DFT results

Ti₂K₆OS₆ (space group P2₁/c) by r2SCAN+rVV10 => Vzz(O) 0.64 ×10²¹ V/m², EFG asymmetry (O) 0.38, absolute value of eQV_zz/h at the oxygen nucleus 0.399 MHz, highest zero-field quadrupole resonance frequency of the O nuclei 0.116 MHz